DFT results

Al2ZrTaN4 (P2/m) | PBEsol | enthalpy of formation: -1.33 eV per atom